DFT results

Formula; Symmetry; Case; Theory; Remark; Result
V-phase AlSc2Si2; -; -; rSCAN; -; density of states N(E) averaged over approximately EF ± 0.4 eV 0.350 states/eV per atom
Ti2HfBa3O9; P-3m1; Sb(Ti), 1/6 substitution; hybrid DFT (HSE06); doubtful: it includes the strain energy of another functional's geometry; energy of substitution 6.66 eV
barium hexafluorosilicate (110) surface; Fm-3m; 12.1 Å slab; HSE12+SOC; -; calculated VBM–CBM gap 7.62 eV
In6NSb2PAs2; Cm; -; DFT (r2SCAN); -; calculated VBM–CBM gap 0.00 eV
CaNb2Ir2; I4/mmm; -; DFT (PBEsol); -; average volume per atom 20.2 Å³/atom
PdPt2Fe3; -; (101) thin film, ~10 Å thick ({301} of the parent tetragonal lattice), outermost Pt replaced by Co; hybrid DFT (HSE06); -; net magnetic moment μ 1.94 μB per atom
TiHf4C5 (100) surface; I4/m; 7.2 Å slab; DFT (r2SCAN); -; density of states N(E) averaged over approximately EF ± 0.2 eV 0.101 states/eV per atom
Ta3W2Mo2; P-1; (010) surface, 11.9 Å film; hybrid DFT (HSE06); -; density of states N(E) averaged over approximately EF ± 0.2 eV 0.686 states/eV per atom